[DFT-r2SCAN] MgPt5As (100) surface (space group #123), terminated by a half-occupied layer of MgPt2 over Pt3As: shift of the outer Mg atoms toward the vacuum, relative to the slab midplane = -0.04 Å, shift of the outer Pt atoms toward the vacuum, relative to the slab midplane = -0.10 Å
[r2SCAN+U] FeNbF6 (-111) surface (space group #2), terminated by F over 2 F: shift of the outer F atoms toward the vacuum, relative to the slab midplane = 0.04 Å
[DFT-r2SCAN] La3CoInS7 (10-10) surface (space group #173), terminated by S over S and La: shift of the outer S atoms toward the vacuum, relative to the slab midplane = -0.38 Å
[r2SCAN+U] Cu2CoSiO5 (11-1) surface (space group #12), terminated by a half-occupied layer of Cu over Cu and O: shift of the outer Cu atoms toward the vacuum, relative to the slab midplane = -0.45 Å